DFT results

gas-phase reaction AlH2(N(CH3)2) → AlH2 + N(CH3)2 by a collision-limit estimate on r2SCAN-D4//PBE0-D3(BJ) with Lindemann falloff (remark: not checked against measurements) => upper-limit log10 k (k in s⁻¹) at 300 °C with 100 Pa of N2 as bath gas -14.6
the gas-phase reaction RhF5 → RhF4 + F by a collision-limit estimate on r2SCAN-D4//PBE0-D3(BJ) with Lindemann falloff (remark: not checked against measurements) => upper-limit log10 k (k in s⁻¹) at 300 °C with 100 Pa of N2 as bath gas -1.3
gas-phase reaction Mo(CH2CHCH2)Cp(CO)2 → Mo(CH2CHCH2)Cp(CO) + CO by a collision-limit estimate on ωB97M-V//PBE0-D3(BJ) with Lindemann falloff (remark: not checked against measurements; a ground state's spin is unsure) => upper-limit log10 k (k in s⁻¹) at 300 °C with 100 Pa of N2 as bath gas 1.5
the gas-phase reaction MoOF → MoO + F by a collision-limit estimate on ωB97M(2)//PBE0-D3(BJ) with Lindemann falloff (remark: not checked against measurements) => upper-limit log10 k (k in s⁻¹) at 300 °C with 100 Pa of N2 as bath gas -43.6
gas-phase reaction RhCl(PF3)2 → Rh(PF3)2 + Cl by a collision-limit estimate on ωB97M-V//PBE0-D3(BJ) with Lindemann falloff (remark: not checked against measurements) => upper-limit log10 k (k in s⁻¹) at 300 °C with 100 Pa of N2 as bath gas -14.7
gas-phase reaction Nb(CH3)3Cl2 → Nb(CH3)2Cl2 + CH3 by a collision-limit estimate on r2SCAN-D4//PBE0-D3(BJ) with Lindemann falloff (remark: not checked against measurements) => upper-limit log10 k (k in s⁻¹) at 300 °C with 100 Pa of N2 as bath gas 2.1
gas-phase reaction cyclo[CH(CH3)CH2CH2CH2CH2CH2] → cyclo[CH2CH2CH2CH2CH2CH] + CH3 by a collision-limit estimate on r2SCAN-D4//PBE0-D3(BJ) with Lindemann falloff (remark: not checked against measurements) => upper-limit log10 k (k in s⁻¹) at 300 °C with 100 Pa of N2 as bath gas -11.0
the gas-phase reaction CH3NC(CH3)NCO → CH3C(N)NCO + CH3 by a collision-limit estimate on ωB97M-V//PBE0-D3(BJ) with Lindemann falloff (remark: not checked against measurements) => upper-limit log10 k (k in s⁻¹) at 300 °C with 100 Pa of N2 as bath gas -11.5